Computed values

With HSEsol, we obtain for Hg4PbSe4Te (Imm2) a calculated band gap of 0.39 eV.

With evGW@r²SCAN, we obtain for In5Ga3Se7S (P3m1) (+0.8% biaxial strain in the (0001) plane) a calculated smallest direct gap of 1.539 eV.

Calculations on YFeNi4 (F-43m) with PET-OMat-S (machine-learned potential) yield a volume of 13.5 Å³/atom.

Calculations on C4H6 (C2/m) with LDA (remark: doubtful: it includes the strain energy of another functional's geometry) yield a formation energy of 0.04 eV/atom.